With r2SCAN meta-GGA, we obtain for a free-standing [2-1-10] NW (diameter 0.6 nm) of Al3Ir (space group P63/mmc) (8 atoms per unit cell, composition Al6Ir2) a bond deficit of the ideal cut normalised to the bulk bond count (r_cut = 3.06 Å) of 43 % and a share of atoms with fewer nearest neighbours than in the bulk (ideal cut) of 100 %.

With DD-RSH-CAM, we obtain for an Ag_In center in InAlP2 (space group P-4m2) a spectral width of the emission at T = 300 K (e⁻ capture, initial q = -1) of 0.24 eV.

With RPBE//r2SCAN+rVV10, we obtain for the reaction H2(g) + CH3* → H* + CH4(g) (exchange with a surface group; the molecule's H atom bonds to the surface group's C atom, and the rest of the molecule stays on the surface) at a surface In atom on otherwise unpassivated InSb(110) surface (adjacent Sb-H group, surface supercell of 1.80 nm²) (remark: not checked against measurements) a reactant adsorption energy (negative if bound) of 0.04 eV, an overall reaction energy, from separated reactants to separated products of -0.31 eV, an energy change from separated reactants to products still adsorbed on the surface of -0.20 eV and a desorption energy E_des (gaseous product) of -0.11 eV.

Calculations on the dissociative (e,2e) ionization of gas-phase Cr(C2H4)(CO)5 to CO⁺ and neutral Cr(C2H4)(CO)4 with ωB97M-V//ωB97X-D3(BJ) (remark: not checked against measurements) yield a minimum energy thermochemically required for the reaction at 0 K of 15.54 eV.

Calculations on the Zr_Hf–Ta_Hf center in monoclinic HfO2 (charge 0, spin 1/2, about C1 symmetry, nucleus: Hf with 7 O at 2.05 to 2.25 Å, 4.04 Å from the atom with the most spin) with r2SCAN on HSE06 geometries yield a Voronoi atomic spin population ρ of 0.008 electrons.

With HSE06 + one-dimensional multiphonon theory, we obtain for C on Si's site next to F on C's site in 4H-SiC (space group P63mc) (on the hexagonal site of Si and the quasi-cubic site of C, and after taking an electron on the hexagonal site of C and the hexagonal site of Si, net spin 1 μB at charge -2 and 0 μB at charge -3, in a metastable form at charge -3) (remark: one charge is never the lowest (negative U); depends on where the coupling is taken; such values missed their lab check badly, and real capture can be far faster) an electron capture cross-section σn at 300 K via direct multiphonon emission, defect charge q = -2 before capture of 1.9e-21 cm², an electron capture cross-section σn at 150 K via direct multiphonon emission, defect charge q = -2 before capture of 3.6e-23 cm², an electron capture cross-section σn at 450 K via direct multiphonon emission, defect charge q = -2 before capture of 1.2e-20 cm², an electron capture coefficient Cn at 300 K by direct multiphonon capture, initial charge state -2 of 3.7e-14 cm³/s and a local Arrhenius activation energy of the electron-capture cross-section σn at about 300 K, trap charge -2 before capture of 0.13 eV.

With PBEsol ΔSCF on r2SCAN+rVV10 geometries, we obtain for an N atom (in Cl4H3N2Si2; bonded to H, N and Si; accepting an H bond from N) of the adsorbed product of the step N-Si(SiCl3)Cl2* + N2H4 → N-Si(SiCl3)Cl(NHNH2)* + HCl (earlier: Si2Cl6 binds at N-H and loses Cl as HCl; SiCl3 = trichlorosilyl) on β-Si3N4(0001) with 6.0 NH2 and 6.0 NH per nm² (coverage 0.67 per nm²) (remark: its lab check passed, but had no case like this; the product may have lower forms) a N 1s BE (vs. E_vac of the adsorbate-free surface, one-point calibration to experiment) of 403.84 eV and a XPS chemical shift of N 1s from the substrate component of 3.29 eV.

Calculations on Ta on Hf's site next to a vacancy of O in HfZrO4 (space group Pc) (polar orthorhombic phase, Hf and Zr in alternate (001) planes, charge 0, spin 1/2, on the O site with 2 Hf and 2 Zr at a mean 2.19 Å, about C1 symmetry, nucleus: Ta with 6 O at 2.03 to 2.18 Å, part of the defect and with the most spin) with HSE06 hybrid DFT (remark: transition-metal guests' couplings missed their lab check; much of the isotropic part may be the PAW potential's error; the PAW potential made test molecules' isotropic parts too large; the orbital term is left out, and may be large; the isotropic part lacks core polarization; in a test radical the isotropic part was over 25% off the all-electron value) yield an isotropic hyperfine interaction parameter for tantalum-181 of -262 MHz.